DFT results

bare ZnS(110) of the F4̄3m zinc-blende polymorph, etch step CHF3(g) → CHF2 (on 1 S) + F (on 1 Zn) (CHF3 breaking its C-F bond), in-plane supercell area: 1.22 nm2
functional: ωB97M-V//r2SCAN+rVV10
remark: not checked against measurements
E_ads before reaction (negative = bound): -0.35 eV
reaction energy referenced to the separated reactants: 0.42 eV

(010)-oriented β-Ga2O3 with a hydroxylated surface, 5.8 terminal and 5.8 bridge-bonded OH per nm², reaction O-In(acac)2* + H2O → O-In(OH)(acac)* + Hacac (co-reactant's ligand exchange; following O-H* + In(acac)3 → O-In(acac)2* + Hacac; the grafted In is bonded to one O and two OH of the surface), 1.37 nm² simulation cell
functional: r2SCAN+rVV10
remark: the reference surface relaxed to a lower form
change in activation energy on including ZPE, with the adsorbed state as the initial state: -0.11 eV
zero-point correction to ETS, with the separated reactants as the zero of energy: 0.03 eV
ZPE correction to the adsorption energy of the unreacted adsorbed state: 0.14 eV
change in the reaction energy on including ZPE, for separated reactants going to separated products: 0.10 eV